DFT results

Within LAK, Ti4GeBCP (P3m1) (SL with (m, n) = (1, 1)) is found to have a density of states within about 0.4 eV of the Fermi level of 0.427 states/eV per atom.
Within PBEsol, RbNdS2 (R-3m) is found to have a magnetic moment of 0.8 μB per atom.